Simulation summary

| formula | symmetry | system | method | remark | result |
|---|---|---|---|---|---|
| GaAlAs$_2$ in the P-4m2 structure with 12.5% Be occupancy of the Ga sublattice (1.4×10²¹ cm⁻³) | - | ordered-alloy model without spin-orbit coupling, periodic arrangement of neutral dopant atoms, undoped bulk r2SCAN cell dimensions | HSE06 on r²SCAN geometries | not checked against measurements | shift of the valence band edge on doping (aligned at the host's cores) 0.124 eV; spectral weight kept by the valence band edge 99 %; share of the valence band edge on Be 1.2 %; shift of the conduction band edge on doping (aligned at the host's cores) 0.169 eV; spectral weight kept by the conduction band edge 96 %; share of the conduction band edge on Be 2.2 % |
| diamond cubic Si | Fd-3m | Ga on Si's site next to Se on Si's site, charge 0, spin 1/2, about C3v symmetry, nucleus: Se with 3 Si at 2.49 Å and 1 Ga at 2.63 Å, part of the defect, 2.49 Å from the atom with the most spin | PBEsol on HSE06 geometries | probably depends on the cell's size; the isotropic part lacks core polarization; in a test radical the isotropic part was over 25% off the all-electron value | isotropic ⁷⁷Se hyperfine coupling a 1003 MHz; axial ⁷⁷Se hyperfine coupling b (A∥ = a + 2b) 7.68 MHz |